Q: What does ωB97M(2) with measured sublimation enthalpies give for Mo(s) formation from Mo(C6H6)(CO)3(g) and 6 O2(g) with 6 CO2(g), 3 CO(g) and 3 H2(g) as by-products (remark: the same calculation in ωB97M-V missed its lab check)?
A: The enthalpy of reaction at 298 K is -23.77 eV.

Task: estimate the CCSD(T) with measured sublimation enthalpies result for the reaction Ru(Me-amd)2(CO)2(g) + 1/8 chd(g) → Ru(s) + 2 CH3NC(CH3)NCH2(g) + 2 CO(g) + 3/4 CH4(g) (Me-amd: N,N'-dimethylacetamidinate, chd: 1,3-cyclohexadiene).
Answer: enthalpy of reaction at 298 K 2.78 eV